First-principles data

Within r²SCAN+rVV10, AuZn4LiSi4F30 (space group P-1, #2) is found to have a theoretical band gap of 2.07 eV.
MgCu2SiSe2S2 (space group C2, #5) was studied in HSE06 hybrid DFT, where its theoretical band gap equals 2.49 eV.
CaSiAs2 (space group I-42d, #122) was studied in DD-RSH-CAM with spin-orbit coupling, where its theoretical band gap equals 1.57 eV.
Within HSEsol, rock-salt PbSe (space group Fm-3m) (remark: without spin-orbit coupling) is found to have a theoretical band gap of 0.55 eV. In the lab, it shows a band gap of 0.28 eV (cubic, direct).